monoclinic Li6NBr3 [C2/m] | SevenNet-l3i5+D3(BJ) (machine-learned potential) | enthalpy of formation: -1.2 eV/atom
tetragonal AgHf2 [I4/mmm] | RPBE | enthalpy of formation: -0.1 eV/atom
trigonal YGaBN3 [P3m1] | PET-OMAD-S (machine-learned potential) | enthalpy of formation: -0.5 eV/atom
rhombohedral Pt2AgNi [R-3m] | MACE-MPA-0 (machine-learned potential) | enthalpy of formation: 0.0 eV/atom